Computed values

Compound & Space group & System & expt. & Theory & Remark & Result \\
\hline
NiAgCu3 & Imm2 & - & - & HSE06 & - & formation energy per atom 0.12 eV per atom \\
KGaAsH & P3m1, No. 156 & - & - & RPA@r²SCAN & - & formation energy per atom -0.48 eV per atom \\
ScGe2SbSe5 & Cm & - & - & PBEsol & - & transverse sound velocity v$_{t}$ of the polycrystalline aggregate 2.139 km s⁻¹; Debye temperature Θ$_{D}$ from the average sound velocity 245.3 K \\
CaLaCdCu & F-43m & - & - & LDA & - & D(E) averaged from about 0.2 eV below to about 0.2 eV above E$_{F}$ 0.738 states/eV per atom; mean magnitude of the group velocity on the Fermi surface 3.858 10⁵ m/s; polycrystalline shear modulus in the Voigt-Reuss-Hill approximation 21.70 GPa; Hill-averaged Young's modulus 57.55 GPa; single-crystal elastic constant C11 77.94 GPa; single-crystal elastic constant C12 43.70 GPa \\
AgMn$_{2}$InTe$_{4}$ & I$\bar{4}$2m, No. 121 & +1.5% biaxial strain in (001), no Poisson relaxation & - & mBJ & - & calculated minimum direct band gap 1.768 eV \\
In3SbP2As2 & Amm2 & - & - & mTASK & - & D(E) averaged from about 0.2 eV below to about 0.2 eV above E$_{F}$ 0.159 states/eV per atom \\
Ba$_{2}$InPO$_{6}$ & Fm$\bar{3}$m, No. 225 & +2.25% equibiaxial strain in (001) & - & LDA & - & E$_{strain}$ 11.32 meV/atom; mean in-plane stress (negative in compression) 6.382 GPa \\
alpha-VIr & Cmmm & -2.4% uniaxial strain along [010] & - & PBEsol & - & calculated band-gap energy 0.00 eV \\
SrLaCuGa & F$\bar{4}$3m, No. 216 & - & - & PBEsol & - & Debye temperature Θ$_{D}$ from the average sound velocity 225.4 K \\
ordered ZrSSe$_{0.5}$Te$_{0.5}$ & P3m1, No. 156 & +1.5% equibiaxial strain in (0001) & - & LDA (VWN) & - & D(E) averaged from about 0.2 eV below to about 0.2 eV above E$_{F}$ 0.267 states/eV per atom \\
Sc$_{3}$As$_{2}$S & Immm, No. 71 & P = 15 GPa & - & LDA & - & D(E) averaged from about 0.2 eV below to about 0.2 eV above E$_{F}$ 0.264 states/eV per atom \\
Ba$_{2}$CaSnTe$_{4}$ & P2/m, No. 10 & at the lattice parameters of Sr$_{2}$CaSnTe$_{4}$ & - & HSE06 & - & calculated band-gap energy 1.60 eV \\
Mn$_{2}$Fe$_{2}$Ni & I4mm, No. 107 & ε_[001] = +1%, uniaxial & - & PBEsol & doubtful & calculated band-gap energy 0.00 eV \\
Nb2W3Mo4 & P-3m1 & +1% biaxial strain in the (0001) plane, other dimensions held & - & HSE06 & - & calculated band-gap energy 0.00 eV \\
ZnCd$_{2}$Te$_{3}$ & P3m1, No. 156 & - & - & LDA & - & mean atomic volume 30.6 Å^3/atom \\
Mg3CdS4 & R-3m & - & - & r²SCAN & - & density 3.553 g/cm³; ⟨d$_{NN}$⟩ 2.624 Å; lattice constant a 3.726 Å; lattice parameter c 36.58 Å; average distance from the Cd site to its 6 nearest neighbors 2.702 Å \\
Zr2Se & P63/mmc & +1% biaxial strain in the (11-20) plane & - & r²SCAN & - & (11$\bar{2}$0) out-of-plane strain -0.901 % \\
TiP & R3m, No. 160 & - & - & WC & - & calculated band-gap energy 0.00 eV \\
YWN$_{3}$ & Cmcm, No. 63 & - & - & r²SCAN & - & mean atomic volume 13.6 Å^3/atom \\
Zr$_{2}$CO & R$\bar{3}$m, No. 166 & ε_[0001] = +0.5%, uniaxial & - & LDA & - & calculated band-gap energy 0.00 eV \\
ordered GeS$_{0.5}$Te$_{1.5}$ & Cm, No. 8 & - & - & rVV10 & - & average nearest-neighbor distance around Te (CN = 2) 2.670 Å \\
Pb3TeSe8 & R-3m & - & - & r²SCAN+rVV10 & - & D(E) averaged from about 0.4 eV below to about 0.4 eV above E$_{F}$ 0.520 states/eV per atom \\
2H-AlP & - & +1.6% equibiaxial strain in (0001) & unstrained AlP (zincblende, F-43m): band gap = 2.52 eV (300 K, indirect) & r²SCAN50 & - & calculated band-gap energy 4.78 eV \\
TaW$_{2}$MoAs$_{4}$ & Amm2, No. 38 & - & - & OFR2 & - & calculated band-gap energy 0.00 eV \\